Task: estimate the HSE06 (relaxed in HSE06) result for oxygen vacancy in amorphous Ga–Zn–O (Ga:Zn = 5:1) (mean over sites, Fermi level at the conduction band minimum, against ½O2) (remark: a learned potential made the glass; not checked against measurements).
Answer: E^f (q = +2) 4.87 eV and E^f (q = 0) 3.80 eV

Q: What does rev-vdW-DF2 give for dicobalt hexacarbonyl tert-butylacetylene adsorbed on Ru(0001), with a quarter layer of O in hcp hollows (2×2) (coverage 0.57 per nm², intact) (remark: partly dissociated, with a bond stretched by over 18%; at best metastable, as a reacted form is lower in r2SCAN+rVV10; a bond of the surface opens)?
A: The shortest Co-Ru bond length between adsorbate and surface is 2.53 Å.

Task: estimate the RPBE on rescaled r2SCAN geometries result for one oxygen atom introduced into the amorphous Ta75Si25 structure (in one cell, at the highest saddle of the easiest endless path, with nearby atoms Ta 1.99, Ta 2.03, Ta 2.04, Ta 2.07 Å away, without zero-point energy) (remark: not checked against measurements; for H in metallic glasses such barriers are mostly above the measured ones; a learned potential made the glass).
Answer: activation energy for permeation per atom relative to triplet O2 gas -1.30 eV and diffusion activation energy ED 1.97 eV

Task: estimate the DFT-PBEsol result for the non-close-packed step running along [11-2] on the (111) surface of Al in Fm-3m, cubic (unreconstructed, one layer high, from the vicinal (465) surface with terraces 14.2 Å wide, for the Al atom with 8 neighbours within 3.41 Å).
Answer: displacement u⊥ from the bulk lattice site (normal to the vicinal plane, positive outwards) -0.04 Å and mean signed deviation of bond lengths from their bulk values -0.6 %

Task: estimate the r2SCAN+rVV10 result for the reaction Si-N + HF → Si-F + H-N of one molecule with one Si-N bond in glassy Si2N2O (at one 1.73 Å bond picked for a low transition state, with the attacked Si bonded to 3 O and 1 N, and the leaving N to 3 Si at angles of 116° and 123° to the bond, at the transition state) (remark: a learned potential made the glass; other bonds change too; the highest of 2 saddles; the attacked bond doesn't fully break).
Answer: imaginary vibrational frequency with the remaining glass atoms frozen 274 cm^-1, interatomic distance from the attacked Si center to the leaving-group N 1.82 Å, Si–F_mol distance at the attacked Si 2.64 Å, interatomic distance between the reacting molecule's F and the migrating H 1.19 Å and distance between the leaving N and the transferred H 1.27 Å

Task: estimate the r2SCAN+rVV10 result for the reaction O-H* + Ru(EtCp)2 → O-Ru(EtCp)* + EtCpH (Ru(EtCp)2 = bis(ethylcyclopentadienyl)ruthenium) on amorphous Ta2O5 with 4.7 OH/nm² (1.27 nm² cell) (remark: one patch of a glass that a learned potential made; the slab has a lower form).
Answer: dTS(H–C) of the bond formed in the reaction 1.10 Å, dTS(Ru–O) of the bond formed in the reaction 2.97 Å, O–H separation at the saddle point for the bond that breaks 2.10 Å, smallest of the 5 scissile ruthenium–carbon bond distances at the transition state 2.19 Å, longest ruthenium–carbon distance in the transition state among the 5 such bonds broken in the reaction 2.48 Å and lower bound on the saddle-point imaginary frequency 38 cm^-1

Task: estimate the PBEsol ΔSCF on r2SCAN+rVV10 geometries result for a Cl atom (in Cl3Ge; bonded to Ge) of reacted GeCl4 (split into Cl3Ge (on Al and Ni) and Cl (on Al and Ni)) on bare NiAl (110) substrate (coverage 1.08 per nm²) (remark: not checked against measurements; other products may be lower).
Answer: Cl 2p3/2 core-level shift (CLS) from Cl bound to Ge in gas-phase GeCl4 after conversion to the vacuum scale by adding the adsorbate-free surface's work function -3.03 eV

Task: estimate the DFT-r2SCAN result for an O atom (bonded to 2 Ga and 1 Zn at 1.83 to 1.95 Å) in low-density amorphous InGaZnO4 (5.24 g/cm³) (defect-free, quenched sample 4) (remark: such values missed their lab check; a learned potential made the glass).
Answer: C_Q (e²qQ/h) of ¹⁷O 5.36 MHz and quadrupole asymmetry parameter η 0.23

Task: estimate the scalar-relativistic r2SCAN result for the isolated neutral Cr–Xe diatomic system (lowest electronic state found, spin-unrestricted).
Answer: N↑ − N↓ at 0.3 Å separation 0.00, N↑ − N↓ at 0.35 Å separation 2, N↑ − N↓ at 0.4 Å separation 4, N↑ − N↓ at 0.45 Å separation 2, N↑ − N↓ at 0.5 Å separation 2 and N↑ − N↓ at 0.6 Å separation 2

Q: What does harmonic transition-state theory on optB88-vdW//rev-vdW-DF2 give for the reaction IrO* → Ir* + O* on Ir(111) precovered with 7.8 O per nm² (1.03 nm² cell) (remark: the same calculation in rev-vdW-DF2 missed its lab check on clean surfaces' barriers; may be too fast, as any rise to the separated fragments isn't counted)?
A: The log10 of the forward rate constant in s⁻¹ at 200 °C is -13.2, the log10 of the forward rate constant in s⁻¹ at 300 °C is -8.7 and the log10 of the forward rate constant in s⁻¹ at 400 °C is -5.6.

Q: What does r2SCAN+rVV10 give for one Mo adatom on freestanding monolayer h-BN with a single V_B, in-plane lattice expanded by 4% biaxially (remark: not checked against measurements; leaving the opening costs more)?
A: The activation energy for penetration of the sheet from the site where it lands is 1.08 eV.

Q: What does scalar-relativistic r2SCAN give for the isolated neutral K–As diatomic system (lowest electronic state found, spin-unrestricted)?
A: The total spin squared ⟨S²⟩ at an interatomic distance of 1.8 Å is 0.00, the total spin squared ⟨S²⟩ at an interatomic distance of 2 Å is 0.00, the total spin squared ⟨S²⟩ at an interatomic distance of 2.2 Å is 2.01, the total spin squared ⟨S²⟩ at an interatomic distance of 2.4 Å is 2.01 and the total spin squared ⟨S²⟩ at an interatomic distance of 2.6 Å is 2.01.

Task: estimate the HSE06 ΔSCF on r2SCAN geometries result for a vanadium substitutional on zinc in wurtzite ZnO (charge +3, atom: O with 1 V at 1.74 Å and 3 Zn at 2.19 Å, 1.7 Å from the defect) (remark: such values missed their lab check).
Answer: ΔBE(O 1s) vs. defect-free bulk 2.69 eV

Q: What does r2SCAN ΔSCF on HSE06 geometries give for a Zr atom (bonded to 5 O at 1.97 to 2.26 Å and 1 H at 1.97 Å; bonded to the added H; 0.9 Å into the amorphous ZrO2 from the interface) at interstitial H (charge -1; 0.1 Å into the amorphous Al2O3 from the interface) in a stack of amorphous ZrO2/amorphous Al2O3 heterostructure (remark: atoms' shifts narrowly missed their lab check; one small model of the interface)?
A: The Zr 3d core-level shift relative to the same atom in the defect-free structure is -0.43 eV.

Task: estimate the HSE06 on r2SCAN+rVV10 geometries result for an antiparallel bilayer of HfSe2 on ZrSe2 in AbC BaC stacking (sites lettered from the bottom, anions in capitals, strained to a common lattice) (remark: not checked against measurements).
Answer: vacuum-aligned VBM at Γ (upper-side vacuum) -6.128 eV, fraction of the VBM state localized on layer 1 from the bottom 50 %, fraction of the VBM state localized on layer 2 from the bottom 50 %, energy of the conduction band bottom at M with the top-side vacuum level set to zero -5.056 eV, projected weight of the lowest-energy conduction band state on layer 1 from the bottom 98 % and projected weight of the lowest-energy conduction band state on layer 2 from the bottom 2 %

Task: estimate the HSE06 on r2SCAN geometries result for an O atom (bonded to 1 In and 3 Zn; to 1 In and 2 Zn without the defect; 2.76 Å from the defect) at interstitial H (charge -1; as a hydroxyl; nearest metals Zn at 2.4 Å, Zn at 2.4 Å, Zn at 2.5 Å, Ga at 2.8 Å and In at 3.0 Å) in amorphous indium gallium zinc oxide with an atomic ratio of In:Ga:Zn = 1:1:2 (remark: such values missed their lab check; a learned potential made the glass; it may ionize in a larger cell; metals trap two of the electrons, and in HSE06 such forms are almost never as stable as charge +1).
Answer: C_Q (e²qQ/h) of ¹⁷O 4.19 MHz

Task: estimate the rev-vdW-DF2 result for CH2CH on Ru/Si-terminated RuSi(110) (CsCl prototype).
Answer: minimum adsorbate–surface C–Si distance 1.86 Å, minimum adsorbate–surface C–Ru distance 2.22 Å, minimum adsorbate–surface H–Ru distance 1.92 Å, longest C–H bond in the adsorbed species 1.16 Å and adsorbate C–C bond length 1.42 Å

Task: estimate the harmonic transition-state theory on optB88-vdW//rev-vdW-DF2 result for the elementary step CCNC* → C2* + CN* on CoAl(110) with mixed Al/Co termination (remark: the same calculation in rev-vdW-DF2 missed its lab check on barriers; the program warned about an electronic state).
Answer: log10 of the reverse rate constant in s⁻¹ at 300 °C, per site at unit coverages 0.8

Task: estimate the r2SCAN+rVV10 result for polar orthorhombic (Pca21) Hf0.5Zr0.5O2 with C on 3.12% of the cation sites (stress-free, one quasi-random Zr16Hf15CO64 cell, single domain, axis 1 the long one and 3 along the polarization as counted from fluorite) (remark: not checked against measurements).
Answer: piezoelectric strain coefficient d33 -1.5 pm/V, piezoelectric strain coefficient d31 -2.5 pm/V, piezoelectric strain coefficient d32 -2.3 pm/V, piezoelectric strain coefficient d15 -2.6 pm/V, piezoelectric strain coefficient d24 6.5 pm/V and thin-film piezoelectric coefficient d33,f along c, substrate-clamped -3.05 pm/V

Q: What does transition-state theory on r2SCAN+rVV10 give for the reaction Cl* + H* → HCl(g) (recombinative desorption) at two bonded surface atoms (Ge-Cl and Sn-H) on H-covered Ge(110) surface, apart from the reacting sites (1.36 nm² cell) (remark: this method missed its lab check on barriers)?
A: The log₁₀ of the first-order rate constant for barrier crossing at 300 °C, in s⁻¹ is -1.6, the log₁₀ of the first-order rate constant for barrier crossing at 400 °C, in s⁻¹ is 0.6 and the log₁₀ of the first-order rate constant for barrier crossing at 500 °C, in s⁻¹ is 2.3.

Q: What does DFT-r2SCAN give for diffusion of interstitial ruthenium in α-Al2O3 in R-3c, rhombohedral (path: the lowest for long-range travel along one line, charge +2) (remark: not checked against measurements)?
A: The minimum eigenvalue of ΔPij = Pij(saddle) − ⟨Pij(ground state)⟩, averaged over orientations, P being the elastic dipole tensor (positive for expansion) is 3.2 eV, the middle eigenvalue of ΔP = P_saddle − ⟨P_ground state⟩, with ⟨ ⟩ the average over orientations (positive for lattice expansion) is 11.6 eV and the highest principal value of the activation elastic dipole tensor (saddle point minus orientation-averaged ground state, positive for expansion) is 14.4 eV.

Task: estimate the ωB97M-V/C-PCM//B3LYP-D4 result for the aqueous cleavage of the In-Sb bond of InCl2(H2O)-SbH2 (a cluster model of InSb) by HBr (3 further explicit waters, etchant at 1 mol/L, its parts already together, a path on which the metal first binds the new group) (remark: this method missed its lab check; includes the metal's uptake of water; the metal may hold too few waters).
Answer: Gibbs energy ΔG of the post-reactive complex relative to the reactants at infinite separation (25 °C) -9.6 kJ mol⁻¹

Task: estimate the ωB97M-V//PBE0-D3(BJ) result for the gas-phase reaction AsMe2(iBu) → AsMe2 + iBu.
Answer: enthalpy of bond dissociation at 298 K 261.7 kJ mol⁻¹, G(products) − G(reactants) at 298 K and 1 bar 205 kJ mol⁻¹, G(products) − G(reactants) at 500 K and 1 bar 165 kJ mol⁻¹ and G(products) − G(reactants) at 700 K and 1 bar 125 kJ mol⁻¹

Task: estimate the ωB97X-D3(BJ) result for gaseous SiFClI2⁺ (doublet, cation of: chlorofluorodiiodosilane).
Answer: ZPE correction 0.194 eV, lowest harmonic vibrational frequency 99 cm^-1 and highest ν_harm 994 cm^-1